Simulation summary

1. HfTiV$_{2}$N$_{4}$ in Pmm2, -0.8% uniaxial strain parallel to [001]: GGA-PBEsol density of states within about 0.2 eV of the Fermi level 0.606 states/eV per atom, energy relative to the unstrained cell 0.836 meV/atom, uniaxial stress, positive in tension -3.317 GPa
2. MgIr$_{2}$C$_{6}$ in Cmmm: MACE-MPA-0 (machine-learned potential) lowest optical phonon at the zone centre (negative if imaginary) -217.4 cm⁻¹
3. AsInPbCl$_{6}$ in P312: r²SCAN0 calculated smallest direct gap 3.715 eV
4. Sn$_{3}$SeTe$_{2}$ in P$\bar{3}$m1: r²SCAN lattice constant a 4.424 Å, lattice constant c 21.62 Å, density 6.255 g/cm³, mean distance to the nearest neighbour 3.113 Å
5. BaLa$_{2}$Nb$_{2}$O$_{9}$ in I4/mmm: PBE0 calculated band gap 3.75 eV
6. RbSbTe$_{2}$ in R3m: PET-OMat-S (machine-learned potential) energy of formation -0.52 eV per atom
7. Ir$_{2}$NiSn in P4/mmm: HISS volume 14.3 Å³ per atom
8. Zr$_{6}$MoWN$_{12}$ in Cm, +1.5% [010] uniaxial strain, lateral dimensions fixed: PET-MAD-S 1.6 (machine-learned potential) energy relative to the unstrained cell 3.323 meV/atom, uniaxial stress, positive in tension 5.587 GPa
9. L12 TiPd3 in Pm-3m, -1% biaxial strain in the (111) plane: GGA-PBEsol density of states within about 0.2 eV of the Fermi level 0.538 states/eV per atom, mean Fermi velocity 2.129 10⁵ m/s, energy relative to the unstrained cell 4.102 meV/atom, mean in-plane stress, positive in tension -4.489 GPa
10. CdSiCl$_{6}$ in R$\bar{3}$: r²SCAN volume 22.3 Å³ per atom
11. Sn$_{4}$P$_{5}$ in C2/m: HSE (remark: doubtful: it includes the strain energy of another functional's geometry) energy of formation 0.22 eV per atom
12. MnNi$_{2}$ in Cm: r²SCAN volume 11.4 Å³ per atom
13. Sn$_{6}$CuTeSe in P$\bar{6}$: SevenNet-l3i5 (machine-learned potential) volume 26.8 Å³ per atom
14. TaW$_{3}$SSe$_{7}$ in P3m1, -1% uniaxial strain parallel to [11$\bar{2}$0]: HSE06+D3(BJ) density of states within about 0.4 eV of the Fermi level 0.144 states/eV per atom
15. CrCo$_{7}$ in P$\bar{6}$m2: MEAM (force field) bulk modulus 201 GPa
16. AgGaSnSe$_{4}$ in Imma: HSE volume 24.4 Å³ per atom
17. CsK$_{2}$InBr$_{4}$ in I4/mmm, at 4 gigapascals: GGA-PBEsol hole mass (harmonic mean over directions) 0.287 m_e
18. SrNiSO$_{6}$ in P312: r²SCAN elastic constant C13 68.07 GPa, elastic constant C33 177.9 GPa, elastic constant C44 52.17 GPa, Poisson's ratio (Hill average) 0.283, longitudinal speed of sound in a polycrystal 7.073 km/s, transverse speed of sound in a polycrystal 3.890 km/s
19. Ba2MgS2Br2 in I4/mmm, +3.6% biaxial strain in the (001) plane: r²SCAN+D4 calculated smallest direct gap 3.456 eV
20. wurtzite ZnS in P63mc: AM05 lowest optical phonon at the zone centre (negative if imaginary) 70.57 cm⁻¹
21. K$_{2}$CuC$_{2}$O$_{6}$ in Fdd2, at 3 gigapascals: GGA-PBEsol largest spin moment on one atom 0.587 μB
22. ordered Ge$_{0.75}$Sn$_{0.25}$C in Pm: r²SCAN energy of formation 0.89 eV per atom
23. MnPtCo$_{3}$Ni$_{3}$ in Amm2, +1.5% (010) biaxial strain: GGA-PBEsol longest distance from Mn to its first shell of neighbours 2.641 Å, strain normal to the (010) plane -1.917 %
24. FeNi$_{7}$ in P$\bar{6}$m2: HSE volume 11.1 Å³ per atom